When Sr3Si2O7 (I4/mmm) is calculated with SevenNet-0 (machine-learned potential), the Debye characteristic temperature from elastic data is 593.6 K.
We ran r2SCAN on InGa3P2Sb2 (Cmm2) (on the lattice of InAl3P2Sb2) and found that its Debye characteristic temperature from elastic data is 304.9 K.
When Hf2TiO (Cc) (on the lattice of Hf2ZrO) is calculated with r2SCAN, the Debye characteristic temperature from elastic data is 308.6 K.
When Cd3PCl3 (Pm) (on the lattice of Cd3AsCl3) is calculated with HSE06, the Debye characteristic temperature from elastic data is 164.1 K.
We ran r2SCAN on C6H28N6S6Ge2 (P-1) and found that its Debye characteristic temperature from elastic data is 302.4 K.
When InAl4P2As3 (I-4m2) is calculated with LDA, the Debye characteristic temperature from elastic data is 387.6 K.
When Ca4NiS6 (R-3c) is calculated with r2SCAN, the Debye characteristic temperature from elastic data is 353.4 K.
We ran PET-MAD-S 1.6 (machine-learned potential) on ordered InP0.6Sb0.4 (Imm2) and found that its Debye characteristic temperature from elastic data is 241.7 K.
When BaSrCa2P2O (I4mm) is calculated with PBEsol, the Debye characteristic temperature from elastic data is 362.4 K.
We ran PBEsol on La4RuNi3 (Pmm2) and found that its Debye characteristic temperature from elastic data is 156.4 K.
We ran PBEsol on Si2Ge3C (P3m1) and found that its Debye characteristic temperature from elastic data is 412.8 K.
We ran r2SCAN on V2CrCu (P4/mmm) and found that its Debye characteristic temperature from elastic data is 457.2 K.